At the r2SCAN level, Ca2TbRuO6 (P21/c) shows a K_0 of 153 GPa. At the r2SCAN level, ZrMo2B2 (P4/mbm) shows a K_0 of 240 GPa. According to r2SCAN, GeSc5Se5 (#12) has a K_0 of 73 GPa. At the r2SCAN level, CoLaSb2 (#129) shows a K_0 of 70 GPa. According to r2SCAN, SrGa2N2 (R-3m) has a K_0 of 122 GPa. According to r2SCAN, Cr5S2Se6 (#12) has a K_0 of 58 GPa. According to r2SCAN, MoN2Y (#62) has a K_0 of 225 GPa. At the r2SCAN level, Ga3Sc4Zn (#166) shows a K_0 of 84 GPa. According to r2SCAN+rVV10, CdCu2Se2SiTe2 (#5) has a K_0 of 63 GPa. According to r2SCAN, ordered Sr0.5Ca0.5WO4 (#82) has a K_0 of 78 GPa. At the r2SCAN+U level, Ni2O7P2 (#12) shows a K_0 of 150 GPa. According to r2SCAN+U, Cr4Mn5O12 (#2) has a K_0 of 177 GPa. At the r2SCAN level, B6Ir9Tm2 (#191) shows a K_0 of 261 GPa. At the r2SCAN level, As4Fe (#20) shows a K_0 of 111 GPa. At the r2SCAN level, Nd6Zn5 (Immm) shows a K_0 of 48 GPa. At the r2SCAN+rVV10 level, BeCl6Li4 (#9) shows a K_0 of 23 GPa.